Calculated properties

La-Ga compound LaGa₂ (P6/mmm), (101̄2) surface by r2SCAN -> surface energy 1.2 J/m²
gadolinia (Gd₂O₃) (R3̄c), (011̄2) surface by r2SCAN -> surface energy 1.1 J/m²
O3-NaScO₂, (101̄7) surface by r2SCAN -> surface energy 1.0 J/m²
Sb₂TeS₂ (Pnma), (301) surface by r²SCAN+rVV10 -> surface energy 0.2 J/m²
SiS₂F₁₂ (Pnnm), (120) surface by r²SCAN+rVV10 -> surface energy 0.2 J/m²
sodium manganese oxide Na₆MnO₄ (P6₃mc), (101̄0) surface by r2SCAN -> surface energy 0.4 J/m²
SiO(SeO₃) (Pna2₁), (110) surface by r²SCAN+rVV10 (remark: perhaps lowered by a distortion) -> surface energy 0.6 J/m²
AlGe₂Si₂As (P3m1), (112̄3) surface by r2SCAN (remark: may be polar) -> surface energy 1.3 J/m²
Mo4N2H (I-4m2), (001) surface by r2SCAN -> surface energy 1.6 J/m²
Ca3Mg2O2N2 (R-3m), (0001) surface by r2SCAN -> surface energy 0.9 J/m²
cobalt iridium sulfide CoIr₂S₄ (Fd3̄m), (110) surface by r²SCAN+rVV10 -> surface energy 1.5 J/m²
Sc-Mg-Rh-Sn compound ScMgRhSn (F4̄3m), (110) surface by r2SCAN -> surface energy 1.1 J/m²
BiGeAsO₆ (P312), (101̄1) surface by r2SCAN -> surface energy 0.9 J/m²
AgTe3 (R-3m), (10-17) surface by r2SCAN -> surface energy 0.1 J/m²
AsSF (P2₁2₁2₁), (011) surface by r²SCAN+rVV10 -> surface energy 0.3 J/m²
InGaAl2Sb4 (P-42m), (101) surface by r²SCAN+rVV10 -> surface energy 0.7 J/m²